r2SCAN predicts that a Ru interstitial defect in InAlP$_2$ (No. 115) (remark: the spin is unsure; a lower state may be missing) has a Ru local moment for q = 0 (PAW sphere) of 1.41 μ_B and a Ru local moment for q = -1 (PAW sphere) of 0.61 μ_B.